Calculated properties

formula	system	functional	remark	net number of Ir atoms deposited per unit area per cycle at 400 °C [atoms/nm²]
thermal Ir ALD on Ir(111) using (MeCp)Ir(COD) followed by O3 and then H2	doses: 10 Pa for 2 s then 100 Pa for 10 s then 100 Pa for 10 s, with 5 s purges, cod: 1,5-cyclooctadiene	a mean-field microkinetic model on rev-vdW-DF2 (worse than guessing on published processes)	this model missed its lab check; the model has no sink for the precursor's carbon, so any that stays limits growth; etching; that may be false, as this functional puts deposition too far uphill; etching may be this functional's error	-0.47